Formula, Space group, Theory, G0W0 Fermi surface complexity factor for holes, G₀W₀ quasiparticle hole mass in the direction of smallest mass [m₀], G0W0 hole effective mass along the heaviest direction [m₀], Assured hole Fermi-surface complexity factor N_v*K* at the G₀W₀ level, Assured DOS mass m_d* for holes from G₀W₀ [m₀]
ordered In0.75Al0.25P, "P-43m, No. 215", G0W0@r2SCAN, 2.7, 0.68, 0.68, 2.7, 1.31
Ga2GeSe, "I-42d, No. 122", G0W0@r2SCAN, 1.5, 0.58, 0.59, 1.5, 0.75